Computed values

[DD-PBE0] AlCsTe3 in P2_1/c: computed largest gap near EF = 2.557 eV, computed E_LUMO − E_HOMO = 2.557 eV
[HSE06 hybrid DFT] MoRh2 in Pnma, (100) surface, slab thickness = 9.4 Å: computed band gap = 0.0 eV [expt.: bulk MoRh2 (ε, hexagonal, P63/mmc): band gap 0 eV (a metal, no gap)]
[DFT (PBEsol)] AlCoU in P-62m, (10-10) surface, slab thickness = 5.6 Å: surface energy per unit area = 2.1 J/m^2
[r2SCAN meta-GGA] Cs2F6NaW in Fm-3m, Ba_Cs defect, 1 out of 6: unit cell dimension a = 8.776 Å, avg. dopant–NN distance (12 neighbors) = 2.874 Å, relative change in volume per atom = -1.343 %
[r2SCAN+D3(BJ)] HfZrSe2Te2 in Pm: avg. interlayer spacing = 6.538 Å
[r2SCAN meta-GGA] Ca2Al3Ga5 in C222: volume per atom = 20 Å³/atom
[r2SCAN meta-GGA] Co2Ni4Pt in Imm2: volume per atom = 11 Å³/atom
[GAM] Pd4SiSr in Pmma, neutral Sr_i defect, 24-atom supercell: near-Fermi-level density of states (DOS, window half-width ≈ 0.4 eV) = 0.419 states/eV per atom
[DFT (PBEsol)] Se4TeV, 2D sheet: CBM depth below vacuum = 4.8 eV
[DFT (PBEsol)] AlAu2Pd3 in Cmmm, Zn_Pd defect (13-fold site), 8.33% Zn doping: near-Fermi-level density of states (DOS, window half-width ≈ 0.4 eV) = 0.300 states/eV per atom
[GAM] Au4Cu3InSn4 in C2/m (remark: doubtful: it includes the strain energy of another functional's geometry): enthalpy of formation = 0.0 eV per atom
[DFT (PBEsol)] yuanjiangite (AuSn), Pb_Au defect, 1 out of 16: substitution energy = 1.4 eV
[vdW-DF2] Ba2In5Ga3 in C222, Cd substituting for In (site 2 of 4), 1 in 15 (remark: doubtful: it includes the strain energy of another functional's geometry): substitution energy = -0.1 eV
[optB88-vdW] Sr8RhAu2 in C2/m, Pt substituting for Au, 1 in 6 (remark: doubtful: it includes the strain energy of another functional's geometry): substitution energy = -0.3 eV
[TASK] Mo3Ti in Cmmm, (010) surface, slab thickness = 4.5 Å: WF = 4.2 eV
[r2SCAN+SOC] Mg2Pt9Y in P4/mmm, Sn_Mg defect, 1 out of 4 (remark: doubtful: it includes the strain energy of another functional's geometry): substitution energy = 0.8 eV